Computed values

* CaPdF5 (C2/c): r2SCAN field gradient Vzz (Ca) -1.65 ×10²¹ V/m², field gradient's asymmetry (Ca) 0.30, quadrupole coupling size (Ca) 1.63 MHz, highest NQR line (Ca) 0.345 MHz
* Ba2LaTaO6 (C2/m): r2SCAN field gradient Vzz (Ba) -6.27 ×10²¹ V/m², field gradient's asymmetry (Ba) 0.71, quadrupole coupling size (Ba) 35.8 MHz, highest NQR line (Ba) 19.3 MHz, field gradient Vzz (La) -5.10 ×10²¹ V/m², field gradient's asymmetry (La) 0.66